- Ta₂C (No. 62), (100) surface plane, Ta-terminated, with C beneath: r2SCAN vacuum work function 3.8 eV